Calculated properties

compound, space group, case, functional, result
NbCo5, Cmmm, at the lattice parameters of NbIr5, DFT (PBEsol), frequency of the lowest Γ-point optical mode (negative values denote imaginary frequencies) 35.66 cm-1
MgZn2SbS4, I-42m, -, DFT (PBEsol), frequency of the lowest Γ-point optical mode (negative values denote imaginary frequencies) -182.4 cm-1
Ta3Mn2, R-3m, -, PET-OMat-S (machine-learned potential), frequency of the lowest Γ-point optical mode (negative values denote imaginary frequencies) 143.4 cm-1
InGa2AlO6, R-3, at a pressure of 10 GPa, DFT (PBEsol), "frequency of the lowest Γ-point optical mode (negative values denote imaginary frequencies) 117.5 cm-1; κ_l,avg (300 K) 8.979 W/mK; lattice thermal conductivity perpendicular to the c axis at 300 K 9.542 W/mK; orientation-averaged phonon thermal conductivity at 300 K for isotopically pure material 8.999 W/mK"
ordered Rb0.5Li0.5O3, C2/m, -, HSE06 hybrid DFT, frequency of the lowest Γ-point optical mode (negative values denote imaginary frequencies) -233.5 cm-1
AgAlO2, P63/mmc, +1.5% biaxial strain in the (11-20) plane, r2SCAN meta-GGA, frequency of the lowest Γ-point optical mode (negative values denote imaginary frequencies) 55.05 cm-1; ⟨ε_∞⟩ 5.350; orientationally averaged refractive index in the long-wavelength limit 2.313
In5AlAs6, P3m1, -2.25% axial strain along [1-100] at fixed cross-section, DFT (PBEsol), frequency of the lowest Γ-point optical mode (negative values denote imaginary frequencies) 27.00 cm-1
ordered Sn0.375Si0.125Ge0.5, Cm, -, PET-OMat-S (machine-learned potential), frequency of the lowest Γ-point optical mode (negative values denote imaginary frequencies) 33.91 cm-1